First-principles data

| crystal | space group | case | theory | result |
|---|---|---|---|---|
| trigonal Ga₂MnRu₃ | P3̄m1 | using the MnNi₃Ga₂ cell parameters | SevenNet-0 (machine-learned potential) | min. optical phonon freq. at Γ (imag. as negative) 117.5 1/cm |
| FeGa2Si | P63/mmc | -1.2% biaxial strain in the (0001) plane | r²SCAN | lattice parameter a 3.926 angstrom; cell parameter along the c axis 7.922 angstrom; mass per unit volume 7.014 g/cm3; mean distance to the closest neighbouring atom 2.428 angstrom; shortest bond length from Fe to its first coordination sphere 2.267 angstrom; distance from iron to the furthest atom in its first coordination sphere 2.641 angstrom |
| trigonal Ag₂Zn₃ | P3̄m1 | - | PET-MAD-S 1.6 (machine-learned potential) | ΔEf 0.05 eV/atom |
| orthorhombic GeHfO₈Si₂ | Cmm2 | - | HSE06+BSE | n(589 nm) with excitonic effects 2.005 |